{"formula": "AuPt4Mn5", "sg": "P4/mmm, No. 123", "case": "spin-polarized, FM", "xc": "LDA", "density of states within about 0.4 eV of the Fermi energy [states/eV per atom]": 0.729, "spin polarisation near the Fermi level [%]": -30.41, "maximum site-projected spin moment [μ_B]": 3.756}
{"formula": "CdZnBa4", "sg": "P4/nmm, No. 129", "xc": "mBEEF", "density of states within about 0.4 eV of the Fermi energy [states/eV per atom]": 0.903}
{"formula": "GeV5C5Sn", "sg": "Pmm2, No. 25", "xc": "r²SCAN", "density of states within about 0.4 eV of the Fermi energy [states/eV per atom]": 0.646, "spin polarisation near the Fermi level [%]": 22.61, "maximum site-projected spin moment [μ_B]": 1.659}
{"formula": "Sn5Si10C", "sg": "P3m1", "xc": "optB88-vdW", "density of states within about 0.4 eV of the Fermi energy [states/eV per atom]": 0.164}
{"formula": "Pt5SSe8Te", "sg": "P3m1, No. 156", "case": "-1% (0001) biaxial strain", "xc": "r2SCAN-L", "remark": "doubtful", "density of states within about 0.4 eV of the Fermi energy [states/eV per atom]": 0.256}
{"formula": "Sn4Rh", "sg": "P3_121, No. 152", "xc": "LDA", "density of states within about 0.4 eV of the Fermi energy [states/eV per atom]": 0.333}
{"formula": "Fe4Mo3NbTi4", "sg": "P2/m, No. 10", "case": "at a pressure of 4 GPa", "xc": "r2SCAN-L", "density of states within about 0.4 eV of the Fermi energy [states/eV per atom]": 1.042}
{"formula": "V3Se4Te2", "sg": "P3m1, No. 156", "case": "spin-restricted", "xc": "GAM", "density of states within about 0.4 eV of the Fermi energy [states/eV per atom]": 0.905}
{"formula": "Y4GeBiSe2", "sg": "Cmmm, No. 65", "xc": "GAM", "density of states within about 0.4 eV of the Fermi energy [states/eV per atom]": 0.333}
{"formula": "Zr8Pt4Zn3Hg", "sg": "Immm", "xc": "r²SCAN", "density of states within about 0.4 eV of the Fermi energy [states/eV per atom]": 0.880}
{"formula": "PbAs", "sg": "C2/m, No. 12", "case": "-4.5% uniaxial deformation along [001], cell otherwise fixed", "xc": "r2SCAN-L", "density of states within about 0.4 eV of the Fermi energy [states/eV per atom]": 0.188}
{"formula": "BiPb4SbBr2", "sg": "P-1, No. 2", "xc": "LAK", "density of states within about 0.4 eV of the Fermi energy [states/eV per atom]": 0.220}
{"formula": "B5Al3PSb7", "sg": "Pmm2, No. 25", "case": "-1.6% uniaxial deformation along [100]", "xc": "GGA-PBEsol", "density of states within about 0.4 eV of the Fermi energy [states/eV per atom]": 0.120, "strain energy [meV/atom]": 1.499, "uniaxial normal stress (compression negative) [GPa]": -1.613}
{"formula": "RuIrNi3Al5", "sg": "P-1", "case": "P-1 order with 33% unlike pairs", "xc": "BEEF-vdW", "density of states within about 0.4 eV of the Fermi energy [states/eV per atom]": 0.536}
{"formula": "Sn5Hf3C4S2O2", "sg": "Pm, No. 6", "xc": "r²SCAN", "density of states within about 0.4 eV of the Fermi energy [states/eV per atom]": 0.163}
{"formula": "Ti5Ni3Pd3Al", "sg": "Imm2", "case": "at 6 GPa", "xc": "GGA-PBEsol", "density of states within about 0.4 eV of the Fermi energy [states/eV per atom]": 1.042}
{"formula": "CrMo2WC4", "sg": "Imm2, No. 44", "case": "Imm2 ordering, 44% unlike pairs", "xc": "SCAN+rVV10", "density of states within about 0.4 eV of the Fermi energy [states/eV per atom]": 0.245}
{"formula": "C18H12N2Se2", "sg": "P-1, No. 2", "xc": "HISS", "remark": "doubtful: the result may owe much to the strain of another method's geometry", "density of states within about 0.4 eV of the Fermi energy [states/eV per atom]": 0.051}
{"formula": "Cu13Co2", "sg": "C2/m", "xc": "r²SCAN", "density of states within about 0.4 eV of the Fermi energy [states/eV per atom]": 0.353, "spin polarisation near the Fermi level [%]": -18.89, "maximum site-projected spin moment [μ_B]": 1.869}
{"formula": "Co6NbTi5", "sg": "Immm, No. 71", "xc": "r²SCAN", "density of states within about 0.4 eV of the Fermi energy [states/eV per atom]": 0.817, "G_VRH [GPa]": 48.89, "Hill-averaged Young's modulus [GPa]": 135.5, "Poisson's ratio (Hill)": 0.385, "longitudinal sound speed in the polycrystalline material [km/s]": 5.974, "transverse wave speed cT in a polycrystalline solid [km/s]": 2.580}
{"formula": "Nb2NiAl3", "sg": "P63/mmc", "xc": "r²SCAN", "density of states within about 0.4 eV of the Fermi energy [states/eV per atom]": 0.459}
{"formula": "TiNi", "sg": "P-3, No. 147", "case": "-1% (0001) biaxial strain", "xc": "GGA-PBEsol", "density of states within about 0.4 eV of the Fermi energy [states/eV per atom]": 1.156, "strain energy [meV/atom]": 1.425, "half-trace of the in-plane stress tensor (compression negative) [GPa]": -1.799}
{"formula": "WCo4NiSi9", "sg": "R3m", "case": "-1.2% uniaxial strain along [1-100]", "xc": "r²SCAN", "density of states within about 0.4 eV of the Fermi energy [states/eV per atom]": 0.308, "strain energy [meV/atom]": 1.516, "uniaxial normal stress (compression negative) [GPa]": -2.986}
{"formula": "ZrHfSc6Mg4", "sg": "I4/mmm, No. 139", "case": "biaxially strained by +2% in the (001) plane, cell otherwise fixed", "xc": "HSE", "density of states within about 0.4 eV of the Fermi energy [states/eV per atom]": 0.750, "strain energy [meV/atom]": 7.400, "half-trace of the in-plane stress tensor (compression negative) [GPa]": 2.423}